Calculated properties

At the harmonic transition-state theory on RPBE//rev-vdW-DF2 level, Co(CH2CHCH2)(CO)3* → Co(CO)3* + CH2CHCH2* on N(CH3)2-precovered (2.6 nm⁻²) Co/Si-terminated CoSi(100) (surface cell area 1.56 nm²) (remark: the path may rise further; only an estimate, as no saddle converged; may be too fast, as any rise to the separated fragments isn't counted; further bonds break past the saddle) shows a log10 of the probability of reaction per impinging gas molecule at 300 °C, provided the layer does not block it of -14.9. According to harmonic transition-state theory on RPBE//rev-vdW-DF2, the reaction Rh(acac)(cod)* → Rh(acac)* + cod* on Rh(111) precovered with 5.1 O per nm² (1.57 nm² cell, acac: acetylacetonate, cod: 1,5-cyclooctadiene) (remark: the barrier may be far too high, as the path may not begin at the reactant's lowest pose; any barrier to entering the layer is left out; only an estimate, as no saddle converged; may be too fast, as any rise to the separated fragments isn't counted) has a log10 of the probability of reaction per impinging gas molecule at 300 °C, provided the layer does not block it of -38.6. At the harmonic transition-state theory on r2SCAN+rVV10//rev-vdW-DF2 level, the elementary step *N2H4 → 2 *NH2 on Mo(110) in the presence of 1.8 preadsorbed CH2CHCHCH2 species per nm² (surface cell area 1.12 nm²) (remark: the same calculation in rev-vdW-DF2 missed its lab check on clean surfaces' barriers; the layer has a lower arrangement that the search missed; any barrier to entering the layer is left out) shows a log10 of the probability of reaction per impinging gas molecule at 300 °C, provided the layer does not block it of 0.0. At the harmonic transition-state theory on RPBE//rev-vdW-DF2 level, NbF5* dissociation into NbF4* and F* on Si-terminated NbSi2(10-12) with 5.2 preadsorbed I atoms per nm² (surface cell area 1.53 nm²) (remark: any barrier to entering the layer is left out; the saddle is mainly another motion than the bond's breaking; may be too fast, as any rise to the separated fragments isn't counted) shows a log10 of the probability of reaction per impinging gas molecule at 300 °C, provided the layer does not block it of -7.2. According to harmonic transition-state theory on RPBE//rev-vdW-DF2, the reaction SiH3CH3* → CH3* + SiH3* on Si-terminated TaSi2(10-12) precovered with 7.9 CH3 per nm² (surface cell area 1.53 nm²) (remark: the layer has a lower arrangement that the search missed; the barrier may be too high, as the path starts above the reactants' lowest state; the surface itself rearranges; counts from the reactant's rearranged layer; the top may be too high, as its layer is in a higher form than the reactant's; further bonds break past the saddle) has a log10 of the probability of reaction per impinging gas molecule at 300 °C, provided the layer does not block it of -33.4. According to harmonic transition-state theory on r2SCAN+rVV10//rev-vdW-DF2, the reaction Co(CO)3(NO)* → Co(CO)3* + NO* on Si-terminated CoSi2(111) whose surface already holds 2.7 N(CH3)2 per nm² (surface cell area 1.12 nm²) (remark: the same calculation in rev-vdW-DF2 missed its lab check on clean surfaces' barriers; any barrier to entering the layer is left out; DFT didn't follow the whole path; may be too fast, as any rise to the separated fragments isn't counted) has a log10 of the probability of reaction per impinging gas molecule at 300 °C, provided the layer does not block it of -1.7. According to harmonic transition-state theory on RPBE//rev-vdW-DF2, the reaction Si2Cl6* → SiCl2SiCl3* + Cl* on Si-terminated NiSi2(111) precovered with 5.2 CH2CHCH2 per nm² (1.15 nm² cell) (remark: the layer has a lower arrangement that the search missed; the surface itself rearranges; the search may have missed a lower arrangement of the layer; the barrier may be too low, as DFT didn't follow the whole path; may be too fast, as any rise to the separated fragments isn't counted) has a log10 of the probability of reaction per impinging gas molecule at 300 °C, provided the layer does not block it of -36.9. At the harmonic transition-state theory on RPBE//rev-vdW-DF2 level, the reaction Pt(CH3)3(Cp)* → Pt(CH3)2(Cp)* + CH3* on Si-terminated PtSi(011) (axes b < a < c) precovered with 5.7 Cl per nm² (1.58 nm² cell) (remark: the surface itself rearranges; may be too fast, as any rise to the separated fragments isn't counted) shows a log10 of the probability of reaction per impinging gas molecule at 300 °C, provided the layer does not block it of -23.5. According to harmonic transition-state theory on r2SCAN+rVV10//rev-vdW-DF2, the reaction MoBr4* → MoBr3* + Br* on Si-terminated Mo3Si(110) precovered with 14.8 H per nm² (1.35 nm² cell) (remark: the same calculation in rev-vdW-DF2 missed its lab check on clean surfaces' barriers; the layer rearranges into a higher form than its reference, and a lower one may exist; may be too fast, as any rise to the separated fragments isn't counted) has a log10 of the probability of reaction per impinging gas molecule at 300 °C, provided the layer does not block it of 0.0. At the harmonic transition-state theory on RPBE//rev-vdW-DF2 level, RuF5* ⟶ RuF4* + F* on a 11.2 nm⁻² F-precovered, Al-terminated RuAl(100) surface (surface cell area 1.07 nm²) (remark: the surface itself rearranges; the layer rearranges into a higher form than its reference, and a lower one may exist; any barrier to entering the layer is left out) shows a log10 of the probability of reaction per impinging gas molecule at 300 °C, provided the layer does not block it of 0.0. At the harmonic transition-state theory on optB88-vdW//rev-vdW-DF2 level, the conversion of adsorbed HCOOH to adsorbed CHOH plus adsorbed oxygen on Ru(10-15) covered beforehand by 0.6 p-cymene per nm² (1.69 nm² cell, cymene: p-cymene) (remark: the same calculation in rev-vdW-DF2 missed its lab check on clean surfaces' barriers; the barrier may be far too high, as the path may not begin at the reactant's lowest pose; the search may have missed a lower arrangement of the layer; any barrier to entering the layer is left out) shows a log10 of the probability of reaction per impinging gas molecule at 300 °C, provided the layer does not block it of -0.2. At the harmonic transition-state theory on optB88-vdW//rev-vdW-DF2 level, the reaction H2* → 2 H* on Al-terminated γ-TiAl(110) precovered with 10.2 CH3 per nm² (surface cell area 1.37 nm²) (remark: the same calculation in rev-vdW-DF2 missed its lab check on clean surfaces' barriers; the layer has a lower arrangement that the search missed; the surface itself rearranges; counts from the reactant's rearranged layer; may include a further rebuilding of the surface) shows a log10 of the probability of reaction per impinging gas molecule at 300 °C, provided the layer does not block it of -12.8. At the harmonic transition-state theory on r2SCAN+rVV10//rev-vdW-DF2 level, the reaction SiH2I2* → SiHI2* + H* on Si-terminated MnP-type RhSi(011) (axes b < a < c) precovered with 10.1 F per nm² (surface cell area 1.58 nm²) (remark: the same calculation in rev-vdW-DF2 missed its lab check on clean surfaces' barriers; the layer has a lower arrangement that the search missed; the barrier may be too high, as the path starts above the reactants' lowest state; the surface itself rearranges; counts from the reactant's rearranged layer; the top may be too high, as its layer is in a higher form than the reactant's; may include a further rebuilding of the surface) shows a log10 of the probability of reaction per impinging gas molecule at 300 °C, provided the layer does not block it of -13.3. According to harmonic transition-state theory on rev-vdW-DF2, H2O* → OH* + H* on acac-precovered Ir(211) (1.6 acac/nm²) (1.82 nm² cell, acac: acetylacetonate) (remark: this method missed its lab check on clean surfaces' barriers; the layer has a lower arrangement that the search missed; counts from the reactant's rearranged layer; the top may be too high, as its layer is in a higher form than the reactant's; the search may have missed a lower arrangement of the layer; any barrier to entering the layer is left out) has a log10 of the probability of reaction per impinging gas molecule at 300 °C, provided the layer does not block it of -1.6. At the harmonic transition-state theory on RPBE//rev-vdW-DF2 level, the reaction Ni(EtCp)2* → Ni(cyclo[C(CHCH3)CHCHCHCH])(EtCp)* + H* on Ni/Si-terminated NiSi(111) precovered with 7.8 Ni per nm² (surface cell area 1.54 nm²) (remark: may be too fast, as any rise to the separated fragments isn't counted) shows a common logarithm of the reaction probability per molecule striking the surface from the gas at 300 °C of -9.9. At the harmonic transition-state theory on optB88-vdW//rev-vdW-DF2 level, the reaction Ni(CH2CHCH2)(Cp)* → Ni(CH2CHCH2)* + (Cp)* on Ni-terminated δ-Ni2Si(100) (axes b < a < c) precovered with 22.9 Ni per nm² (surface cell area 1.05 nm²) (remark: the same calculation in rev-vdW-DF2 missed its lab check on clean surfaces' barriers; the program warned about an electronic state; may be too fast, as any rise to the separated fragments isn't counted) shows a common logarithm of the reaction probability per molecule striking the surface from the gas at 300 °C of 0.0.